Computed values

Formula, Space group, Case, Functional, Remark, Result, measured
nickel trialuminide, "Cmcm, #63", -, HSE06, -, calculated band gap 0.00 eV, "NiAl3 (Pnma): band gap = 0 eV (metallic, no gap)"
In2PAs, "R3m, #160", -, SCAN0, -, calculated band gap 1.51 eV, -
Au3RbSi, "R3m, #160", "biaxial ε_∥ = +0.5%, (11-20) plane", N12, without LO-TO splitting, maximum zone-center phonon frequency (no LO-TO splitting) 298 1/cm, -
Mn3Al2Sn, P-3m1, -, r2SCAN+SOC, -, magnetic moment 1.62 Bohr magnetons per atom, -